Calculated properties

Formula	Space group	Case	Method	Remark	Result
ScAuCuGa(110) slab	F-43m	11.2 Å slab	r2SCAN	-	density of states within about 0.2 eV of the Fermi energy 0.436 states/eV per atom
MgNiO3(0001) slab	R-3	18.0 Å slab	rVV10	doubtful: the cell may not be fully relaxed	electron affinity 6.1 eV
Ba6HfZr3O14	Amm2	-	PBEsol	doubtful	direction-averaged hole mass mh (harmonic mean) 1.429 mₑ
Nb2Pd(100) slab	I4/mcm	12.6 Å slab	r2SCAN	-	density of states within about 0.2 eV of the Fermi energy 1.033 states/eV per atom
Ta2Mo2C3	C2/m	-	PBEsol	-	density of states within about 0.2 eV of the Fermi energy 0.408 states/eV per atom
MgPb3S4	R-3m	(10-10) surface, 5.8 Å film	HSE06	-	calculated band-gap energy 0.9 eV
Hf6Zr2N(111) slab	Fm-3m	5.1 Å slab	optB88-vdW	-	density of states within about 0.2 eV of the Fermi energy 1.409 states/eV per atom
Co6CuAg	Pmm2	-	r2SCAN	-	cell volume per atom 12 Å³ per atom
Sn3Ge7Si2	C2	neutral vacancy on the germanium sublattice (site 3 of 6), vs. pure elements, 36 atoms/cell	r2SCAN+SOC	doubtful: it includes the strain energy of another functional's geometry	formation energy E_f 2.8 eV
Li2BaO2	P-3m1	-	MACE-MPA-0 (machine-learned potential)	-	elastic stiffness constant C44 39.69 GPa; Poisson's ratio from the Hill-averaged bulk and shear moduli 0.303; aggregate compressional wave velocity VP 4.851 km/s; vt (polycrystal) 2.580 km/s; Debye temperature from elastic wave velocities 355.4 K
TiVO3	P2_1/m	-	PBEsol	-	density of states within about 0.2 eV of the Fermi energy 0.463 states/eV per atom; spin polarization around the Fermi energy 19.16 %; maximum site-projected spin moment 0.185 μ_B
BiSb2GaSe6	Cm	two-dimensional crystal, 2-layer-thick film	rVV10	doubtful	electron affinity 5.1 eV
Ti3Ga2N	P4_132	-	HSE06	-	formation energy per atom -1.0 eV/atom
NbPt3	-	film, in (100) orientation,, about 9 Å thick, with palladium in place of the outermost platinum	PBEsol	-	work function φ 4.9 eV
AgBi2S3Cl(010) slab	P2_1/m	4.0 Å slab	HSE06@PBE	-	calculated band-gap energy 2.5 eV
In3SbS6	P2_1/m	silicon dopant on an antimony site, site fraction 1/4	PBEsol	-	total spin moment ms of the cell 1 μ_B